Within r2SCAN+D3(BJ), the point defect Ag$_\text{Mg}$ in ordered Mg$_{0.5}$Hg$_{0.5}$SiP$_2$ (space group I$\bar{4}$) (1/8 substitution) is found to have a substitution energy of 2.31 eV.
Ge substituting for In in TaRu2In (space group P4/mmm) (1 in 8) was studied in r2SCAN, where its substitution energy equals 0.74 eV.
The point defect Hf$_\text{Ti}$ in Ti$_2$Mo$_3$Si$_3$ (space group C2/c) (1/8 substitution) was studied in PBEsol, where its substitution energy equals 0.32 eV.
Within PBEsol, the point defect P$_\text{Se}$ in CsCrSe$_2$ (space group R$\bar{3}$m) (1/14 substitution) is found to have a substitution energy of 1.53 eV.
In substituting for Ti (site 1 of 2) in NbTi2Si3C6 (space group P3m1) (1 in 6) was studied in HSE06, where its substitution energy equals 2.34 eV.
The point defect Co$_\text{Pt}$ (site 3 of 5) in Mg$_3$CrPt$_{12}$ (space group P4/mmm) (1/24 substitution) was studied in PBEsol, where its substitution energy equals 1.02 eV.
The point defect Mn$_\text{Al}$ (site 1 of 2) in SrAl$_4$O$_7$ (space group C2/c) (1/8 substitution) was studied in HSE06, where its substitution energy equals 3.85 eV.
The point defect Sc$_\text{Ca}$ in CaZnPtGe$_2$ (space group I$\bar{4}$m2) (1/5 substitution) was studied in r2SCAN+SOC (remark: doubtful: it includes the strain energy of another functional's geometry), where its substitution energy equals 0.33 eV.
The point defect Sn$_\text{Ga}$ in GaVO$_4$ (space group Cmcm) (1/6 substitution) was studied in r2SCAN, where its substitution energy equals 1.86 eV.
The point defect Mo$_\text{Nb}$ (site 2 of 2) in Ta$_2$Nb$_3$CN$_4$ (space group P$\bar{6}$m2) (1/12 substitution) was studied in r2SCAN+rVV10, where its substitution energy equals 1.24 eV.
Within HSE06+D3(BJ), P substituting for Se (site 2 of 6) in HfPt3Se6Te2 (space group P3m1) (1 in 18) is found to have a substitution energy of 0.89 eV.
The point defect S$_\text{As}$ in B$_4$PAsSb$_2$ (space group Pmm2) (1/8 substitution) was studied in LDA (remark: doubtful: it includes the strain energy of another functional's geometry), where its substitution energy equals 0.71 eV.
The point defect Sn$_\text{Mg}$ in MgSc$_3$Au$_2$ (space group Pmc2$_1$) (1/4 substitution) was studied in HSE06 (remark: doubtful: it includes the strain energy of another functional's geometry), where its substitution energy equals -0.33 eV.
The point defect Ag$_\text{Zn}$ in BaYZn$_2$Ge$_2$ (space group P6$_3$/mmc) (1/12 substitution) was studied in r2SCAN, where its substitution energy equals 0.19 eV.
Within r2SCAN+rVV10, Ta substituting for Bi in rhombohedral BiFeO3 (space group R3c) (1 in 8) is found to have a substitution energy of -2.88 eV.
The point defect Bi$_\text{S}$ (site 5 of 7) in ordered TaWS$_{3.5}$Te$_{0.5}$ (space group P3m1) (1/21 substitution) was studied in r2SCAN+D3(BJ), where its substitution energy equals 2.48 eV.